formula; space group; system; theory; remark; result; experiment
anatase-type ZrO2; I41/amd; -; HSE06+BSE; -; "binding energy of the first direct exciton 0.608 eV; optical gap (lowest bright exciton) 5.191 eV; refractive index n at 589 nm with electron-hole interaction 2.105"; ZrO2 (phase not stated): refractive index = 2.2 (average index)
KAlSiO4; I-4; -1% biaxial strain in the (001) plane; HSE06+BSE; -; "binding energy of the first direct exciton 1.112 eV; reflectance (589 nm) 5.357 %; index of refraction n for 589 nm light 1.602"; unstrained KAlSiO4 (kaliophilite): refractive index = 1.532 (at 589 nm, single tabulated index)
lithium potassium tungstate (KLiWO₄); I4̄, no. 82; -; G0W0+BSE; -; "binding energy of the first direct exciton 3.515 eV; optical gap (lowest bright exciton) 4.502 eV; refractive index n at 589 nm with electron-hole interaction 1.595"; -
C₄O₆; P2₁/c, no. 14; -; HSE06+BSE; -; "binding energy of the first direct exciton 1.748 eV; optical gap (lowest bright exciton) 3.154 eV; optical absorption threshold at 10 per micron 3.032 eV; reflectance (589 nm) 8.146 %; index of refraction n for 589 nm light 1.799"; -
C10H12O8; P-1; at 2 GPa; HSE06+BSE; -; "binding energy of the first direct exciton 2.365 eV; optical gap (lowest bright exciton) 3.090 eV"; -
TaVP₂O₁₀; P4mm, no. 99; under 2 GPa pressure; HSE06+BSE; -; "binding energy of the first direct exciton 1.037 eV; optical gap (lowest bright exciton) 2.609 eV"; -
CBrN; I4mm, no. 107; under 4 GPa pressure; HSE06+BSE; -; "binding energy of the first direct exciton 1.486 eV; optical gap (lowest bright exciton) 4.585 eV; refractive index n at 589 nm with electron-hole interaction 1.901"; -
SrSc₂HfO₆; R3̄, no. 148; -; HSE06+BSE; -; "binding energy of the first direct exciton 0.974 eV; optical gap (lowest bright exciton) 5.275 eV; refractive index n at 589 nm with electron-hole interaction 2.105"; -
NaP3O8; C2/m; -2% uniaxial strain along [001]; G0W0+BSE; -; "binding energy of the first direct exciton 1.475 eV; refractive index n at 589 nm with electron-hole interaction 1.602"; -
ZrP₂O₆H₂; P3̄m1, no. 164; -; HSE06+BSE; -; "binding energy of the first direct exciton 1.173 eV; refractive index n at 589 nm with electron-hole interaction 1.821"; -
nitrogen (N); P1̄, no. 2; +1.5% [010] uniaxial strain, lateral dimensions fixed; HSE06+BSE; -; "binding energy of the first direct exciton 5.976 eV; optical gap (lowest bright exciton) 7.557 eV; refractive index n at 589 nm with electron-hole interaction 1.408"; unstrained N2 (solid): refractive index = 1.22 (at 488 nm, 60 K)
Ba₂SrZr₂TiO₉; P3̄m1, no. 164; -; G0W0+BSE; -; "binding energy of the first direct exciton 0.775 eV; optical gap (lowest bright exciton) 4.003 eV; refractive index n at 589 nm with electron-hole interaction 2.224"; -
Rb₂MgIBr₃; Immm, no. 71; under 4.5 GPa pressure; G0W0+BSE; -; "binding energy of the first direct exciton 0.810 eV; optical gap (lowest bright exciton) 5.951 eV; refractive index n at 589 nm with electron-hole interaction 1.851"; -
M'-lutetium tantalate; P2/c, no. 13; (100)-plane biaxial strain: +1%; HSE06+BSE; doubtful; "binding energy of the first direct exciton 1.077 eV; optical gap (lowest bright exciton) 5.193 eV; refractive index n at 589 nm with electron-hole interaction 2.196"; -
carbonyl sulfide (COS); R3m, no. 160; (101̄0) in-plane biaxial strain of +2%, no out-of-plane cell relaxation; HSE06+BSE; -; "binding energy of the first direct exciton 4.350 eV; optical gap (lowest bright exciton) 4.834 eV"; -
chlorine (Cl); Cmce, no. 64; -; HSE06+BSE; -; "binding energy of the first direct exciton 3.418 eV; optical gap (lowest bright exciton) 3.329 eV"; -
C9H5N; P-1; -; HSE06+BSE; -; "binding energy of the first direct exciton 1.759 eV; optical gap (lowest bright exciton) 2.522 eV"; -
scheelite-type calcium molybdate; -; -; HSE06+BSE; -; "binding energy of the first direct exciton 1.440 eV; optical gap (lowest bright exciton) 3.946 eV; refractive index n at 589 nm with electron-hole interaction 2.079"; refractive index = 1.97 (powellite, at 589 nm, anisotropic crystal)
Na₃InCl₆; R3̄, no. 148; -; HSE06+BSE; -; "binding energy of the first direct exciton 1.463 eV; optical gap (lowest bright exciton) 4.111 eV; refractive index n at 589 nm with electron-hole interaction 1.835"; -
BaSr₂AlO₄F; I4/mcm, no. 140; (110)-plane biaxial strain: -2.4%; HSE06+BSE; -; "binding energy of the first direct exciton 0.742 eV; refractive index n at 589 nm with electron-hole interaction 1.913"; -
C₄Br₆; C2/m, no. 12; -; HSE06+BSE; -; "binding energy of the first direct exciton 1.864 eV; optical gap (lowest bright exciton) 3.322 eV"; -
GeBr4; I-42m; at 4.5 GPa; HSE06+BSE; -; "binding energy of the first direct exciton 0.941 eV; optical gap (lowest bright exciton) 3.253 eV; refractive index n at 589 nm with electron-hole interaction 2.219"; -
ZnAs2F12; P-1; at 3 GPa; HSE06+BSE; -; "binding energy of the first direct exciton 2.462 eV; optical gap (lowest bright exciton) 5.386 eV; refractive index n at 589 nm with electron-hole interaction 1.575"; -
C8H9NOS; P-1; at 1.5 GPa; G0W0+BSE; -; "binding energy of the first direct exciton 1.766 eV; optical gap (lowest bright exciton) 4.844 eV; refractive index n at 589 nm with electron-hole interaction 1.865"; -